DFT results

At the ωB97M-V//ωB97X-D3(BJ) level, the dissociation of Mo(CO)4(PF3)⁺ into Mo(CO)3(PF3) and CO⁺ in the gas phase (remark: not checked against measurements; far from the other functionals) shows a 0 K dissociation energy of 7.81 eV.
At the ωB97M-V//ωB97X-D3(BJ) level, anion dissociation (RuI2(CO)2⁻ → RuI(CO)2 + I⁻, gas phase) (remark: not checked against measurements) shows a 0 K dissociation energy of 2.22 eV.
At the ωB97M-V//ωB97X-D3(BJ) level, the gas-phase dissociation AlMe2(OEt)⁺ → AlMe(OEt)⁺ + CH3 (remark: not checked against measurements) shows a 0 K dissociation energy of 0.82 eV.
According to ωB97M-V//ωB97X-D3(BJ), the gas-phase dissociation ReO(NMe2)⁻ → ReO⁻ + NMe2 (remark: not checked against measurements) has a 0 K dissociation energy of 3.51 eV.
According to ωB97M-V//ωB97X-D3(BJ), the dissociation of CoI(CO)3⁺ into CoI(CO)2⁺ and CO in the gas phase (remark: not checked against measurements; a ground state's spin is unsure) has a 0 K dissociation energy of 0.99 eV.
According to ωB97M-V//ωB97X-D3(BJ), the gas-phase dissociation HNEtMe⁺ → C2H5⁺ + NHMe (parent molecule: ethylmethylamine) (remark: not checked against measurements) has a 0 K dissociation energy of 3.38 eV.
At the ωB97M-V//ωB97X-D3(BJ) level, the gas-phase dissociation PH(iPr)⁻ → PH⁻ + iPr (remark: not checked against measurements) shows a 0 K dissociation energy of 2.71 eV.
According to ωB97M-V//ωB97X-D3(BJ), the gas-phase dissociation SiF2(OtBu)⁺ → SiF(OtBu) + F⁺ (remark: not checked against measurements) has a 0 K dissociation energy of 14.43 eV.
According to ωB97M-V//ωB97X-D3(BJ), the reaction GaHBr2⁺(g) → GaHBr⁺(g) + Br(g) (remark: not checked against measurements) has a 0 K dissociation energy of 0.88 eV.
At the ωB97M-V//ωB97X-D3(BJ) level, the gas-phase dissociation ZnMe2(NCMe)⁺ → ZnMe(NCMe)⁺ + CH3 (NCMe: acetonitrile) (remark: not checked against measurements) shows a 0 K dissociation energy of 0.37 eV.
According to ωB97M-V//ωB97X-D3(BJ), the reaction MoOClBr⁺(g) → MoOCl⁺(g) + Br(g) (remark: not checked against measurements) has a 0 K dissociation energy of 2.74 eV.
According to ωB97M-V//ωB97X-D3(BJ), the gas-phase dissociation ZnHI⁺ → ZnH + I⁺ (remark: not checked against measurements) has a 0 K dissociation energy of 4.18 eV.
At the ωB97M-V//ωB97X-D3(BJ) level, the gas-phase dissociation CoCl2(OH2)⁺ → CoCl2⁺ + H2O (remark: not checked against measurements) shows a 0 K dissociation energy of 1.91 eV.
At the ωB97M-V//ωB97X-D3(BJ) level, the gas-phase dissociation B(allyl)Cl2⁺ → B(allyl)Cl + Cl⁺ (remark: not checked against measurements) shows a 0 K dissociation energy of 8.24 eV.
According to ωB97M-V//ωB97X-D3(BJ), loss of neutral NC4H8 from AlCl2(NC4H8)⁻ to form AlCl2⁻ in the gas phase (ligand: pyrrolidino) (remark: not checked against measurements) has a 0 K dissociation energy of 2.18 eV.
According to ωB97M-V//ωB97X-D3(BJ), the gas-phase dissociation GeMe2(iPr)⁻ → GeMe(iPr)⁻ + CH3 (remark: not checked against measurements) has a 0 K dissociation energy of 2.79 eV.
At the ωB97M-V//ωB97X-D3(BJ) level, the gas-phase dissociation Al(MeCp)Me2⁺ → Al(MeCp)Me + CH3⁺ (remark: not checked against measurements) shows a 0 K dissociation energy of 5.50 eV.
At the ωB97M-V//ωB97X-D3(BJ) level, the gas-phase dissociation OiPr⁻ → iPr⁻ + O (parent molecule: isopropoxyl radical) (remark: not checked against measurements) shows a 0 K dissociation energy of 5.98 eV.
At the ωB97M-V//ωB97X-D3(BJ) level, the gas-phase dissociation AlCl3(NHMe2)⁺ (in loosely held pieces) → AlCl3 + HNMe2⁺ (remark: not checked against measurements) shows a 0 K dissociation energy of 0.41 eV.
According to ωB97M-V//ωB97X-D3(BJ), the dissociation of In(OH)2⁺ into In(OH) and OH⁺ in the gas phase (remark: not checked against measurements) has a 0 K dissociation energy of 7.00 eV.
According to ωB97M-V//ωB97X-D3(BJ), the gas-phase dissociation SiH2(CF3)⁻ → SiH2⁻ + CF3 (remark: not checked against measurements) has a 0 K dissociation energy of 3.88 eV.
At the ωB97M-V//ωB97X-D3(BJ) level, the gas-phase dissociation RuMeF2⁻ → RuF2 + CH3⁻ (remark: not checked against measurements) shows a 0 K dissociation energy of 3.86 eV.
According to ωB97M-V//ωB97X-D3(BJ), the gas-phase dissociation ZnMe(OEt)⁺ → Zn(OEt) + CH3⁺ (remark: not checked against measurements) has a 0 K dissociation energy of 4.12 eV.
At the ωB97M-V//ωB97X-D3(BJ) level, O atom loss from gas-phase PtOF2⁻ to give PtF2⁻ (remark: not checked against measurements) shows a 0 K dissociation energy of 2.97 eV.
At the ωB97M-V//ωB97X-D3(BJ) level, the gas-phase dissociation V(OiPr)2⁻ → V(OiPr) + OiPr⁻ (remark: not checked against measurements) shows a 0 K dissociation energy of 3.52 eV.
At the ωB97M-V//ωB97X-D3(BJ) level, the gas-phase dissociation tBuBr⁻ (in loosely held pieces) → CH3CBr(CH2)CH3 + H⁻ (parent molecule: tert-butyl bromide) (remark: not checked against measurements) shows a 0 K dissociation energy of 4.08 eV.
According to ωB97M-V//ωB97X-D3(BJ), the gas-phase dissociation GaH2Me⁺ → GaHMe⁺ + H (remark: not checked against measurements) has a 0 K dissociation energy of 0.48 eV.
At the ωB97M-V//ωB97X-D3(BJ) level, the gas-phase dissociation HtBu-amd⁺ → CH3C(NH)NC(CH3)3 + tBu⁺ (parent molecule: N,N'-di-tert-butylacetamidine) (remark: not checked against measurements) shows a 0 K dissociation energy of 2.54 eV.
According to ωB97M-V//ωB97X-D3(BJ), the reaction CH3CHFCH3⁺(g) → CH3CFCH3⁺(g) + H(g) (parent molecule: 2-fluoropropane) (remark: not checked against measurements) has a 0 K dissociation energy of 0.32 eV.
At the ωB97M-V//ωB97X-D3(BJ) level, the gas-phase dissociation MoO2Cl(NMe2)⁺ → MoOCl(NMe2) + O⁺ (remark: not checked against measurements; a ground state's spin is unsure) shows a 0 K dissociation energy of 10.99 eV.
According to ωB97M-V//ωB97X-D3(BJ), the unimolecular gas-phase decomposition of the rearranged LaI2(OH) monocation to LaI(OH) + I⁺ (remark: not checked against measurements; includes a large, rough spin-orbit shift) has a 0 K dissociation energy of 5.97 eV.
According to ωB97M-V//ωB97X-D3(BJ), the gas-phase dissociation Si(NMe2)2(OEt)⁺ → Si(NMe2)(OEt)⁺ + NMe2 (remark: not checked against measurements) has a 0 K dissociation energy of 4.65 eV.